At the DFT-r2SCAN level, ZrTa$_2$C (I4/mmm) shows a magnetic moment of 0.00 μ_B/atom. At the r²SCAN+rVV10 level, In$_3$AsSe$_2$ (I4/mmm) shows a magnetic moment of 0.00 μ_B/atom. At the DFT-r2SCAN level, B2 LaCd shows a magnetic moment of 0.22 μ_B/atom. At the DFT-r2SCAN level, La2S3 (P21/m) shows a magnetic moment of 0.00 μ_B/atom. According to DFT-PBEsol, Ti$_5$CuGa$_3$ (P6$_3$/mcm) has a magnetic moment of 0.00 μ_B/atom. At the DFT-HSE06 level, BaIn$_2$Sb$_4$ (Pnma) shows a magnetic moment of 0.00 μ_B/atom. At the DFT-r2SCAN level, RbSm$_3$F$_{10}$ (Fm$\bar{3}$m) (remark: 4f moments left out) shows a magnetic moment of 0.00 μ_B/atom. According to r²SCANh, Cu$_2$ZnSiSe$_3$S (Cm) has a magnetic moment of 0.00 μ_B/atom.